HSE predicts that the lithium-calcium pair (Liᵢ–Ca_Hf) in m-hafnium dioxide has a magnetic moment (q = -1) of 0 μ_B.